Relaxed structures from a DFT study of a vacancy of Ga next to interstitial F in GaN (P63mc)

They can include metastable forms and reference structures, such as a clean host or a free molecule. Learned potentials proposed many of the starting structures, and made any amorphous part.

A periodic cell (FGa77N78, charge -2), relaxed in HSE06:
156
Lattice="11.1438 -2.7574 5.1846 -1.592 -8.2721 10.3692 6.3679 -5.5148 -10.3692" pbc="T T T"
N 7.955 -6.432 -8.413
Ga 6.366 -7.355 -7.782
N 6.37 -7.357 -5.831
N 9.553 -7.359 -5.824
N 12.729 -7.311 -5.789
N 4.783 -4.591 -5.828
Ga 6.367 -9.193 -5.184
Ga 4.78 -6.43 -5.192
Ga 7.963 -6.446 -5.203
Ga 11.142 -6.429 -5.186
N 12.731 -9.2 -3.272
N 7.965 -6.453 -3.252
N 4.784 -6.444 -3.258
N 3.172 -3.666 -3.262
N 6.367 -9.195 -3.23
N 9.545 -9.201 -3.223
N 15.922 -9.188 -3.224
N 11.138 -6.434 -3.227
N 6.372 -3.68 -3.226
Ga 7.965 -4.601 -2.679
Ga 4.77 -10.11 -2.595
Ga 7.956 -10.117 -2.588
Ga 11.154 -10.123 -2.613
Ga 14.315 -10.111 -2.615
Ga 9.555 -7.366 -2.599
Ga 12.735 -7.373 -2.619
Ga 15.921 -7.353 -2.592
Ga 6.361 -7.348 -2.599
Ga 4.764 -4.595 -2.547
N 14.338 -10.097 -0.654
N 12.743 -7.364 -0.658
N 4.544 -4.713 -0.722
N 8.196 -4.733 -0.727
N 6.356 -12.865 -0.638
N 4.772 -10.117 -0.639
N 7.947 -10.097 -0.635
N 11.157 -10.122 -0.648
N 3.166 -7.397 -0.633
N 6.366 -7.351 -0.644
N 9.582 -7.386 -0.645
N 11.187 -4.608 -0.648
N 3.168 -1.831 -0.642
F 7.056 -4.08 -0.174
Ga 4.767 -11.954 -0.004
Ga 11.145 -11.972 -0.016
Ga 7.944 -11.937 0.002
Ga 14.335 -11.93 0.002
Ga 6.353 -9.184 -0.003
Ga 9.568 -9.22 -0.009
Ga 12.743 -9.198 -0.005
Ga 7.981 -6.528 0.016
Ga 4.761 -6.391 -0.008
Ga 11.163 -6.448 -0.003
Ga 14.327 -6.437 -0.009
Ga 3.198 -3.687 -0.011
Ga 1.596 -0.924 -0.003
N 11.144 -11.948 1.949
N 9.556 -9.194 1.948
N 1.588 -6.435 1.949
N 7.962 -6.441 1.948
N 11.144 -6.437 1.949
N 9.537 -14.694 1.957
N 4.775 -11.948 1.951
N 7.949 -11.94 1.958
N 14.332 -11.94 1.956
N 3.182 -9.199 1.953
N 6.364 -9.186 1.951
N 12.742 -9.189 1.951
N 4.765 -6.444 1.954
N 3.16 -3.675 1.957
N 9.555 -3.681 1.95
N 6.35 -3.673 2.304
Ga 6.365 -12.869 2.591
Ga 9.55 -12.871 2.579
Ga 12.738 -12.871 2.584
Ga 4.776 -10.109 2.59
Ga 7.958 -10.103 2.584
Ga 11.152 -10.112 2.587
Ga 14.342 -10.098 2.607
Ga 3.185 -7.352 2.584
Ga 9.552 -7.353 2.594
Ga 6.354 -7.338 2.59
Ga 12.75 -7.348 2.607
Ga 1.588 -4.593 2.585
Ga 4.778 -4.586 2.577
Ga 7.926 -4.581 2.591
Ga 11.142 -4.6 2.597
Ga 6.358 -1.854 2.575
Ga 3.192 -1.846 2.582
N 14.321 -15.628 4.548
N 6.367 -12.868 4.547
N 9.549 -12.861 4.539
N 12.731 -12.876 4.543
N 1.599 -10.115 4.531
N 4.779 -10.112 4.539
N 7.961 -10.106 4.534
N 11.142 -10.113 4.542
N 3.173 -7.364 4.54
N 6.358 -7.353 4.543
N 9.533 -7.362 4.545
N 1.579 -4.6 4.546
N 11.14 -4.592 4.549
N 12.677 -7.346 4.55
N 4.727 -4.629 4.582
N 7.994 -4.623 4.579
Ga 6.356 -3.681 5.074
Ga 12.726 -14.708 5.186
Ga 14.317 -11.96 5.182
Ga 4.772 -11.944 5.197
Ga 7.966 -11.942 5.164
Ga 11.146 -11.95 5.172
Ga 3.184 -9.196 5.182
Ga 6.368 -9.189 5.181
Ga 9.554 -9.194 5.181
Ga 12.747 -9.182 5.17
Ga 1.593 -6.437 5.185
Ga 4.761 -6.445 5.197
Ga 7.949 -6.441 5.196
Ga 11.12 -6.434 5.184
Ga 3.176 -3.687 5.188
Ga 9.549 -3.681 5.191
N 12.739 -14.708 7.143
N 7.978 -11.948 7.115
N 11.148 -11.949 7.129
N 3.167 -9.195 7.113
N 6.382 -9.198 7.115
N 9.554 -9.195 7.138
N 1.588 -6.438 7.139
N 7.953 -6.446 7.148
N 11.128 -6.435 7.141
N 4.772 -6.458 7.152
Ga 9.563 -12.871 7.767
Ga 12.737 -12.872 7.771
Ga 1.596 -10.117 7.779
Ga 4.77 -10.103 7.826
Ga 7.953 -10.112 7.772
Ga 11.147 -10.111 7.772
Ga -0.004 -7.356 7.777
Ga 3.18 -7.376 7.798
Ga 6.363 -7.377 7.799
Ga 9.543 -7.355 7.78
N 7.966 -10.114 9.727
N 11.143 -10.113 9.729
N 4.767 -9.851 9.65
N 9.555 -7.352 9.734
N 3.145 -7.312 9.741
N 6.404 -7.32 9.743
Ga 11.17 -11.951 10.371
Ga 8.051 -11.925 10.387
Ga 3.201 -9.206 10.359
Ga 6.331 -9.203 10.365
Ga 9.548 -9.187 10.369
N 11.139 -11.948 12.321
N 6.371 -9.184 12.328
N 9.547 -9.193 12.324
Ga 7.942 -10.112 12.959

A periodic cell (FGa77N78, charge -2), relaxed in HSE06:
156
Lattice="11.1438 -2.7574 5.1846 -1.592 -8.2721 10.3692 6.3679 -5.5148 -10.3692" pbc="T T T"
N 7.954 -6.424 -8.41
Ga 6.36 -7.348 -7.76
N 6.37 -7.342 -5.813
N 9.569 -7.346 -5.839
N 12.739 -7.347 -5.823
N 4.781 -4.578 -5.839
Ga 7.963 -6.423 -5.264
Ga 9.543 -9.185 -5.181
Ga 11.154 -6.428 -5.186
Ga 6.36 -9.192 -5.132
Ga 4.76 -6.429 -5.132
N 6.357 -9.439 -3.307
N 4.541 -6.307 -3.307
N 8.197 -6.293 -3.312
N 9.555 -9.184 -3.227
N 12.734 -9.182 -3.227
N 15.916 -9.19 -3.229
N 11.188 -6.417 -3.231
N 6.374 -3.674 -3.226
N 3.168 -3.62 -3.215
F 7.055 -6.941 -2.756
Ga 4.789 -10.084 -2.598
Ga 7.919 -10.092 -2.592
Ga 11.141 -10.112 -2.59
Ga 14.323 -10.114 -2.595
Ga 9.644 -7.375 -2.567
Ga 15.924 -7.351 -2.588
Ga 12.764 -7.349 -2.578
Ga 4.764 -4.628 -2.593
Ga 7.984 -4.5 -2.568
N 14.315 -10.118 -0.663
N 6.364 -12.857 -0.635
N 4.758 -10.114 -0.632
N 7.962 -10.112 -0.629
N 11.14 -10.104 -0.636
N 3.161 -7.35 -0.63
N 9.562 -7.344 -0.634
N 12.744 -7.349 -0.627
N 4.769 -4.581 -0.631
N 7.965 -4.587 -0.635
N 11.146 -4.587 -0.63
N 3.178 -1.821 -0.628
N 6.352 -7.354 -0.278
Ga 4.769 -11.934 -0.007
Ga 7.961 -11.937 -0.006
Ga 11.144 -11.941 0.004
Ga 14.329 -11.939 0.005
Ga 3.189 -9.178 0.001
Ga 6.356 -9.173 -0.011
Ga 9.538 -9.188 0.004
Ga 12.746 -9.195 0.02
Ga 4.778 -6.441 -0.011
Ga 7.93 -6.448 0.006
Ga 11.15 -6.429 0.015
Ga 14.341 -6.434 0.026
Ga 3.186 -3.672 -0.007
Ga 6.358 -3.686 0.002
Ga 1.586 -0.905 0.002
N 4.769 -11.949 1.949
N 3.177 -3.662 1.948
N 9.553 -14.703 1.954
N 7.966 -11.951 1.954
N 11.133 -11.948 1.96
N 14.307 -11.95 1.954
N 3.178 -9.184 1.965
N 6.355 -9.239 1.993
N 9.53 -9.185 1.961
N 12.676 -9.194 1.964
N 1.577 -6.424 1.955
N 4.724 -6.404 1.994
N 7.994 -6.411 1.993
N 11.149 -6.425 1.963
N 6.363 -3.675 1.961
N 9.542 -3.678 1.961
Ga 6.355 -7.353 2.484
Ga 9.55 -12.867 2.592
Ga 12.737 -12.859 2.595
Ga 6.365 -12.85 2.578
Ga 4.767 -10.112 2.604
Ga 7.947 -10.109 2.599
Ga 11.12 -10.105 2.596
Ga 14.34 -10.094 2.587
Ga 12.751 -7.357 2.584
Ga 3.17 -7.341 2.607
Ga 9.556 -7.345 2.602
Ga 1.591 -4.587 2.593
Ga 4.762 -4.589 2.602
Ga 7.957 -4.595 2.604
Ga 11.143 -4.586 2.593
Ga 3.184 -1.834 2.578
Ga 6.365 -1.839 2.592
N 6.375 -12.843 4.531
N 6.362 -7.348 4.509
N 12.733 -7.346 4.547
N 1.604 -4.586 4.528
N 11.141 -4.587 4.549
N 14.319 -15.627 4.553
N 9.553 -12.862 4.551
N 12.73 -12.863 4.553
N 1.586 -10.103 4.555
N 4.765 -10.107 4.562
N 7.963 -10.102 4.557
N 11.132 -10.108 4.554
N 3.171 -7.349 4.562
N 9.558 -7.348 4.557
N 4.775 -4.58 4.559
N 7.956 -4.584 4.559
Ga 12.737 -14.698 5.187
Ga 4.769 -11.948 5.189
Ga 7.965 -11.933 5.184
Ga 11.146 -11.94 5.191
Ga 3.177 -9.184 5.195
Ga 6.361 -9.174 5.167
Ga 9.551 -9.183 5.191
Ga 12.734 -9.188 5.182
Ga 1.588 -6.408 5.21
Ga 4.779 -6.433 5.165
Ga 7.945 -6.437 5.161
Ga 11.147 -6.426 5.186
Ga 6.364 -3.669 5.192
Ga 9.548 -3.673 5.192
N 12.745 -14.697 7.139
N 7.992 -11.911 7.139
N 11.15 -11.935 7.147
N 3.19 -9.192 7.149
N 6.367 -9.184 7.134
N 9.557 -9.175 7.14
N 4.784 -6.43 7.131
N 7.954 -6.431 7.117
N 11.143 -6.421 7.136
N 1.623 -6.461 7.155
Ga 9.567 -12.853 7.788
Ga 12.74 -12.86 7.787
Ga 1.58 -10.085 7.785
Ga 4.774 -10.11 7.777
Ga 7.969 -10.078 7.782
Ga 11.142 -10.093 7.79
Ga 3.195 -7.355 7.779
Ga -0.008 -7.318 7.771
Ga 6.37 -7.346 7.775
Ga 9.548 -7.336 7.774
N 4.777 -10.111 9.734
N 7.96 -10.102 9.734
N 11.139 -10.093 9.742
N 3.19 -7.352 9.737
N 6.362 -7.351 9.73
N 9.534 -7.343 9.706
Ga 7.959 -11.941 10.38
Ga 11.145 -11.931 10.381
Ga 3.186 -9.187 10.368
Ga 6.366 -9.186 10.372
Ga 9.549 -9.162 10.392
N 11.133 -11.925 12.332
N 6.355 -9.189 12.327
N 9.511 -9.218 12.335
Ga 7.947 -10.114 12.967
